Compound  System  Method  Remark  Result
amorphous InGaZnO<sub>4</sub> quenched at 270 K/ps  Zn atom (neighbours O at 1.91, 1.99 and 2.03 Å; H at 1.70 Å; nearest metal Zn at 2.87 Å; 1.7 Å from the defect) at an O vacancy holding one H (charge -1; as H on metal; the missing O was bonded to 1 In, 1 Ga and 2 Zn; nearest metals Ga at 1.7 Å, Zn at 1.9 Å, In at 2.1 Å, Zn at 2.2 Å and Zn at 3.4 Å)  r2SCAN meta-GGA  such values missed their lab check; a learned potential made the glass; metals trap two of the electrons, and in HSE06 such forms are almost never as stable as charge +1  ⁶⁷Zn quadrupolar coupling constant C_Q 20.4 MHz; EFG asymmetry parameter η 0.54
a-InGaZnO (In:Ga:Zn = 2:1:3)  Zn atom (bonded to 4 O; 2.83 Å from the defect) at an O vacancy (charge +2; the missing O was bonded to 2 Ga and 1 Zn; nearest metals Ga at 1.4 Å, Zn at 2.2 Å, Ga at 2.5 Å, Zn at 2.7 Å and Zn at 2.8 Å)  LAK on r²SCAN geometries  such values missed their lab check; a learned potential made the glass; includes a lasting rearrangement of the glass  ⁶⁷Zn quadrupolar coupling constant C_Q -20.1 MHz
a-InGaZnO (In:Ga:Zn = 1:1:2)  Zn atom (bonded to 4 O at 1.94 to 2.08 Å), quenched structure 7, no defects  r2SCAN meta-GGA  such values missed their lab check; a learned potential made the glass  ⁶⁷Zn quadrupolar coupling constant C_Q 34.0 MHz; EFG asymmetry parameter η 0.81
amorphous oxide of In and Zn in the atomic ratio 1:3  Zn atom (neighbours O at 1.96, 2.05 and 2.08 Å; H at 1.75 Å; nearest metal Zn at 2.86 Å; 1.75 Å from the defect) at an O vacancy holding two H (charge 0; as two H on metals; the missing O was bonded to 3 In and 1 Zn; nearest metals In at 1.7 Å, Zn at 2.3 Å, In at 2.4 Å, In at 2.7 Å and In at 3.6 Å)  HSE06 on r²SCAN geometries  such values missed their lab check; a learned potential made the glass  ⁶⁷Zn quadrupolar coupling constant C_Q -21.8 MHz; EFG asymmetry parameter η 0.26
amorphous oxide of Ga and Zn in the atomic ratio 1:2  Zn atom (bonded to 4 O; 3.46 Å from the defect) at an O vacancy (charge +2; the missing O was bonded to 1 Ga and 2 Zn; nearest metals Zn at 2.4 Å, Ga at 2.4 Å, Zn at 3.0 Å, Zn at 3.2 Å and Zn at 3.5 Å)  LAK on r²SCAN geometries  such values missed their lab check; a learned potential made the glass  ⁶⁷Zn quadrupolar coupling constant C_Q -15.3 MHz
amorphous In-Zn oxide (In:Zn = 2:1)  Zn atom (neighbours O at 1.92, 1.96, 2.00, 2.17 and 2.43 Å; nearest metal Zn at 2.92 Å; 2.42 Å from the defect) at interstitial H (charge +1; as a hydroxyl; nearest metals Zn at 2.4 Å, Zn at 2.5 Å, In at 2.6 Å, Zn at 2.6 Å and Zn at 3.0 Å)  LAK on r²SCAN geometries  such values missed their lab check; a learned potential made the glass  ⁶⁷Zn quadrupolar coupling constant C_Q 34.0 MHz; EFG asymmetry parameter η 0.51
amorphous In-Zn oxide (In:Zn = 1:5)  Zn atom (bonded to 4 O; 2.85 Å from the defect) at an O vacancy (charge 0; the missing O was bonded to 2 In and 2 Zn; nearest metals Zn at 1.7 Å, In at 1.9 Å, In at 2.3 Å, Zn at 2.3 Å and Zn at 2.9 Å)  LAK on r²SCAN geometries  such values missed their lab check; a learned potential made the glass; it may ionize in a larger cell  ⁶⁷Zn quadrupolar coupling constant C_Q -16.4 MHz
amorphous oxide of In and Zn in the atomic ratio 1:2  Zn atom (bonded to 4 O; 3.92 Å from the defect) at an O vacancy with two H 4.1 and 4.2 Å away (charge 0; as two H on metals; the missing O was bonded to 4 In; the metals nearest to the vacant site are In at 2.3 Å, In at 2.6 Å, In at 2.6 Å, In at 2.8 Å and Zn at 3.0 Å)  r2SCAN meta-GGA  such values missed their lab check; a learned potential made the glass; the sign means little, as η is near 1  ⁶⁷Zn quadrupolar coupling constant C_Q 15.6 MHz; EFG asymmetry parameter η 0.90
a-InGaZnO (In:Ga:Zn = 4:1:1)  Zn atom (bonded to 4 O; 3.07 Å from the defect) at an O vacancy with one H 2.6 Å away (charge -1; as H on metal; the missing O was bonded to 3 In and 1 Zn; the metals nearest to the vacant site are Ga at 1.7 Å, In at 1.7 Å, In at 2.5 Å, In at 2.9 Å and Zn at 3.2 Å)  r2SCAN meta-GGA  such values missed their lab check; a learned potential made the glass; metals trap two of the electrons, and in HSE06 such forms are almost never as stable as charge +1  ⁶⁷Zn quadrupolar coupling constant C_Q -13.6 MHz; EFG asymmetry parameter η 0.58
amorphous oxide of Ga and Zn in the atomic ratio 1:5  Zn atom (bonded to 4 O at 1.96 to 2.17 Å), quenched structure 7, no defects  HSE06 on r²SCAN geometries  such values missed their lab check; a learned potential made the glass  ⁶⁷Zn quadrupolar coupling constant C_Q 26.8 MHz
a-InGaZnO (In:Ga:Zn = 5:1:6)  Zn atom (bonded to 4 O at 1.97 to 2.01 Å), quenched structure 6, no defects  r2SCAN meta-GGA  such values missed their lab check; a learned potential made the glass  ⁶⁷Zn quadrupolar coupling constant C_Q 14.7 MHz; EFG asymmetry parameter η 0.59
amorphous In-Ga-Zn oxide (In:Ga:Zn = 1:4:1)  Zn atom (bonded to 4 O; to 5 O without the defect; 2.39 Å from the defect) at an O vacancy (charge +2; the missing O was bonded to 2 Ga and 1 Zn; nearest metals Ga at 2.3 Å, Zn at 2.4 Å, Ga at 2.6 Å, Ga at 3.5 Å and Ga at 3.6 Å)  r2SCAN meta-GGA  such values missed their lab check; a learned potential made the glass  ⁶⁷Zn quadrupolar coupling constant C_Q 32.9 MHz; EFG asymmetry parameter η 0.50
a-InGaZnO (In:Ga:Zn = 2:1:2)  Zn atom (bonded to 4 O; 3.86 Å from the defect) at an O vacancy with one H 2.2 Å away (charge -1; as H on metal; the missing O was bonded to 3 In and 1 Ga; the metals nearest to the vacant site are Ga at 1.6 Å, In at 2.2 Å, In at 2.5 Å, In at 2.5 Å and Ga at 3.4 Å)  r2SCAN meta-GGA  such values missed their lab check; a learned potential made the glass; it may ionize in a larger cell; metals trap two of the electrons, and in HSE06 such forms are almost never as stable as charge +1  ⁶⁷Zn quadrupolar coupling constant C_Q 21.6 MHz; EFG asymmetry parameter η 0.87
amorphous Ga-Zn oxide (Ga:Zn = 2:1)  Zn atom (bonded to 5 O at 1.93 to 2.37 Å), defect-free, quenched sample 8  HSE06 on r²SCAN geometries  such values missed their lab check; a learned potential made the glass  ⁶⁷Zn quadrupolar coupling constant C_Q 31.6 MHz
amorphous In-Ga-Zn oxide (In:Ga:Zn = 1:3:6)  Zn atom (bonded to 4 O; to 5 O without the defect; 2.81 Å from the defect) at interstitial H (charge +1; as a hydroxyl; nearest metals Ga at 2.4 Å, Ga at 2.5 Å, Zn at 2.8 Å, In at 3.4 Å and Zn at 3.5 Å)  HSE06 on r²SCAN geometries  such values missed their lab check; a learned potential made the glass  ⁶⁷Zn quadrupolar coupling constant C_Q -28.1 MHz
amorphous oxide of Ga and Zn in the atomic ratio 1:1  Zn atom (bonded to 4 O at 1.92 to 2.02 Å) (the lower in coupling of 2 such), quenched structure 4, no defects  HSE06 on r²SCAN geometries  such values missed their lab check; a learned potential made the glass  ⁶⁷Zn quadrupolar coupling constant C_Q -20.5 MHz
amorphous In-Zn oxide (In:Zn = 1:1)  Zn atom (bonded to 4 O; 2.67 Å from the defect) at interstitial H (charge -1; as H on metal; nearest metals Zn at 1.6 Å, In at 2.0 Å, Zn at 2.4 Å, Zn at 2.7 Å and Zn at 3.1 Å)  r2SCAN meta-GGA  such values missed their lab check; a learned potential made the glass; usually not the lowest form at this charge; includes a lasting rearrangement of the glass  ⁶⁷Zn quadrupolar coupling constant C_Q 18.7 MHz; EFG asymmetry parameter η 0.69
a-InGaZnO (In:Ga:Zn = 1:1:4)  Zn atom (bonded to 3 O and 1 H; to 4 O without the defect; 1.57 Å from the defect) at an O vacancy holding one H (charge -1; as H on metal; the missing O was bonded to 1 In and 2 Zn; nearest metals Zn at 1.6 Å, Zn at 1.8 Å, In at 1.8 Å, Zn at 2.8 Å and In at 2.9 Å)  r2SCAN meta-GGA  such values missed their lab check; a learned potential made the glass; metals trap two of the electrons, and in HSE06 such forms are almost never as stable as charge +1  ⁶⁷Zn quadrupolar coupling constant C_Q 20.2 MHz; EFG asymmetry parameter η 0.48
amorphous In-Ga-Zn oxide (In:Ga:Zn = 1:2:1)  Zn atom (neighbours O at 1.82, 1.88 and 1.94 Å; nearest metal Ga at 2.72 Å; 3.38 Å from the defect) at an O vacancy (charge +2; the missing O was bonded to 1 In, 1 Ga and 2 Zn; nearest metals Ga at 2.5 Å, In at 2.6 Å, Zn at 2.6 Å, Zn at 3.4 Å and Ga at 3.5 Å)  LAK on r²SCAN geometries  such values missed their lab check; a learned potential made the glass  ⁶⁷Zn quadrupolar coupling constant C_Q 51.5 MHz; EFG asymmetry parameter η 0.65
amorphous Ga-Zn oxide (Ga:Zn = 5:1)  Zn atom (neighbours O at 1.89, 1.95, 2.03 and 2.08 Å; nearest metal Ga at 2.99 Å; 3.84 Å from the defect) at interstitial H (charge +1; as a hydroxyl; nearest metals Ga at 2.3 Å, Zn at 2.3 Å, Ga at 2.7 Å, Ga at 3.0 Å and Ga at 3.6 Å)  HSE06 on r²SCAN geometries  such values missed their lab check; a learned potential made the glass; the sign means little, as η is near 1  ⁶⁷Zn quadrupolar coupling constant C_Q 18.8 MHz; EFG asymmetry parameter η 0.92